Formula; System; Theory; Remark; Result
scission of surface-bound Al(CH3)Cl into surface-bound AlCl and CH3 on the Al/Co termination of CoAl(110); -; harmonic transition-state theory on RPBE//rev-vdW-DF2; -; "log10 of the forward rate coefficient in s⁻¹ at 200 °C 7.6; log10 of the forward rate coefficient in s⁻¹ at 300 °C 8.3; log10 of the forward rate coefficient in s⁻¹ at 400 °C 8.7; log10 of the site-normalized backward rate constant in s⁻¹ at unit coverages, 300 °C 7.7"
Si transfer from adsorbed SiN(CH3)2 to the Ni/Si-terminated NiSi(111) surface to give N(CH3)2* and Si*; -; harmonic transition-state theory on RPBE//rev-vdW-DF2; -; "log10 of the forward rate coefficient in s⁻¹ at 200 °C 10.2; log10 of the forward rate coefficient in s⁻¹ at 300 °C 10.8; log10 of the forward rate coefficient in s⁻¹ at 400 °C 11.2; log10 of the site-normalized backward rate constant in s⁻¹ at unit coverages, 300 °C 4.8"
CH3CHC* → CH2CHC* + H* on Ru(0001); -; harmonic transition-state theory on optB88-vdW//rev-vdW-DF2; the same calculation in rev-vdW-DF2 missed its lab check on barriers; "log10 of the forward rate coefficient in s⁻¹ at 200 °C 5.8; log10 of the forward rate coefficient in s⁻¹ at 300 °C 7.0; log10 of the forward rate coefficient in s⁻¹ at 400 °C 7.8; log10 of the site-normalized backward rate constant in s⁻¹ at unit coverages, 300 °C 6.2"
HCOOH* → HCOO* + H* on Mo(111); -; harmonic transition-state theory on rev-vdW-DF2; this method missed its lab check on barriers; "log10 of the forward rate coefficient in s⁻¹ at 200 °C 9.0; log10 of the forward rate coefficient in s⁻¹ at 300 °C 9.6; log10 of the forward rate coefficient in s⁻¹ at 400 °C 10.1; log10 of the site-normalized backward rate constant in s⁻¹ at unit coverages, 300 °C -0.6; log10 of the reactive uptake coefficient per gas-surface collision at T = 300 °C 0.0"
the reaction Al(CH3)3* + RhCl3* → Al(CH3)3Cl* + RhCl2* on Rh(111); -; harmonic transition-state theory on RPBE//rev-vdW-DF2; "close to its periodic image, so may depend on the cell's size; only an estimate, as no saddle converged; further bonds break past the saddle"; "log10 of the forward rate constant in s⁻¹ at 200 °C, per site at unit coverages 1.3; log10 of the forward rate constant in s⁻¹ at 300 °C, per site at unit coverages 2.9; log10 of the forward rate constant in s⁻¹ at 400 °C, per site at unit coverages 4.1"
elementary step IrCl2* → IrCl* + Cl* on the Si-terminated (011) surface of IrSi (axes b < a < c); -; harmonic transition-state theory on RPBE//rev-vdW-DF2; the saddle has no imaginary mode on a rigid slab; "log10 of the forward rate coefficient in s⁻¹ at 200 °C 12.6; log10 of the forward rate coefficient in s⁻¹ at 300 °C 12.5; log10 of the forward rate coefficient in s⁻¹ at 400 °C 12.5; log10 of the site-normalized backward rate constant in s⁻¹ at unit coverages, 300 °C 6.8"
the reaction Pt(PF3)* → Pt* + PF3* on Si-terminated PtSi(011) (axes b < a < c); -; harmonic transition-state theory on optB88-vdW//rev-vdW-DF2; the same calculation in rev-vdW-DF2 missed its lab check on barriers; "log10 of the forward rate coefficient in s⁻¹ at 200 °C -2.0; log10 of the forward rate coefficient in s⁻¹ at 300 °C 0.7; log10 of the forward rate coefficient in s⁻¹ at 400 °C 2.6; log10 of the site-normalized backward rate constant in s⁻¹ at unit coverages, 300 °C 13.1"
the reaction CH3CCCCH3* → CH3CCCCH2* + H* on Al/Rh-terminated RhAl(110); -; harmonic transition-state theory on optB88-vdW//rev-vdW-DF2; the same calculation in rev-vdW-DF2 missed its lab check on barriers; "log10 of the forward rate coefficient in s⁻¹ at 200 °C 5.1; log10 of the forward rate coefficient in s⁻¹ at 300 °C 6.4; log10 of the forward rate coefficient in s⁻¹ at 400 °C 7.4; log10 of the site-normalized backward rate constant in s⁻¹ at unit coverages, 300 °C 5.4"
the reaction CH3O* → CH3* + O* on Ir(111); -; harmonic transition-state theory on RPBE//rev-vdW-DF2; -; "log10 of the forward rate coefficient in s⁻¹ at 200 °C -1.3; log10 of the forward rate coefficient in s⁻¹ at 300 °C 1.2; log10 of the forward rate coefficient in s⁻¹ at 400 °C 3.0; log10 of the site-normalized backward rate constant in s⁻¹ at unit coverages, 300 °C -3.8"
the reaction CH3NH* → CH3* + NH* on Si/Ti-terminated Ti5Si3(0001); -; harmonic transition-state theory on RPBE//rev-vdW-DF2; "its magnetic state may differ from rev-vdW-DF2's; the program warned about an electronic state"; "log10 of the forward rate coefficient in s⁻¹ at 200 °C 5.1; log10 of the forward rate coefficient in s⁻¹ at 300 °C 6.6; log10 of the forward rate coefficient in s⁻¹ at 400 °C 7.6; log10 of the site-normalized backward rate constant in s⁻¹ at unit coverages, 300 °C -9.7"
*SiO → *O + *Si on TiSi2(111) (C54 phase, Si-terminated); -; harmonic transition-state theory on optB88-vdW//rev-vdW-DF2; the same calculation in rev-vdW-DF2 missed its lab check on barriers; "log10 of the forward rate coefficient in s⁻¹ at 200 °C 9.0; log10 of the forward rate coefficient in s⁻¹ at 300 °C 9.7; log10 of the forward rate coefficient in s⁻¹ at 400 °C 10.2; log10 of the reactive uptake coefficient per gas-surface collision at T = 300 °C 0.0"
the reaction cyclo[CCCHCHCHCH]* → CHCHCHCCCH* on Si-terminated hexagonal MoSi2(10-11); -; harmonic transition-state theory on r2SCAN+rVV10//rev-vdW-DF2; the same calculation in rev-vdW-DF2 missed its lab check on barriers; "log10 of the forward rate coefficient in s⁻¹ at 200 °C -7.2; log10 of the forward rate coefficient in s⁻¹ at 300 °C -3.8; log10 of the forward rate coefficient in s⁻¹ at 400 °C -1.3; log10(k_rev/s⁻¹) at 300 °C 2.4"
reaction C2H2* → 2 CH* on Si-terminated MnP-type RhSi(011) (axes b < a < c); -; harmonic transition-state theory on RPBE//rev-vdW-DF2; -; "log10 of the forward rate coefficient in s⁻¹ at 200 °C -13.7; log10 of the forward rate coefficient in s⁻¹ at 300 °C -9.0; log10 of the forward rate coefficient in s⁻¹ at 400 °C -5.7; log10 of the site-normalized backward rate constant in s⁻¹ at unit coverages, 300 °C 4.2; log10 of the reactive uptake coefficient per gas-surface collision at T = 300 °C -12.7"
the reaction Al(iPr-amd)I2* → AlI2* + iPr-amd* on Al-terminated θ-CuAl2(001); iPr-amd: N,N'-diisopropylacetamidinate; harmonic transition-state theory on r2SCAN+rVV10//rev-vdW-DF2; "the same calculation in rev-vdW-DF2 missed its lab check on barriers; the saddle has no imaginary mode on a rigid slab; the surface itself rearranges; further bonds break past the saddle"; "log10 of the forward rate coefficient in s⁻¹ at 200 °C -2.8; log10 of the forward rate coefficient in s⁻¹ at 300 °C 0.1; log10 of the forward rate coefficient in s⁻¹ at 400 °C 2.1; log10 of the site-normalized backward rate constant in s⁻¹ at unit coverages, 300 °C -3.3; log10 of the reactive uptake coefficient per gas-surface collision at T = 300 °C -8.7"
CH4* → CH3* + H* on Ni(111); -; harmonic transition-state theory on rev-vdW-DF2; this method missed its lab check on barriers; "log10 of the forward rate coefficient in s⁻¹ at 200 °C 4.1; log10 of the forward rate coefficient in s⁻¹ at 300 °C 5.3; log10 of the forward rate coefficient in s⁻¹ at 400 °C 6.1; log10 of the site-normalized backward rate constant in s⁻¹ at unit coverages, 300 °C 6.1; log10 of the reactive uptake coefficient per gas-surface collision at T = 300 °C -6.3"
dissociation of adsorbed SiCl3N(CH3)2 into adsorbed SiCl2N(CH3)2 and adsorbed Cl on the Ru/Si-terminated (110) surface of CsCl-type RuSi; -; harmonic transition-state theory on rev-vdW-DF2; this method missed its lab check on barriers; "log10 of the forward rate coefficient in s⁻¹ at 200 °C 3.6; log10 of the forward rate coefficient in s⁻¹ at 300 °C 5.1; log10 of the forward rate coefficient in s⁻¹ at 400 °C 6.1; log10 of the site-normalized backward rate constant in s⁻¹ at unit coverages, 300 °C -1.6; log10 of the reactive uptake coefficient per gas-surface collision at T = 300 °C -6.3"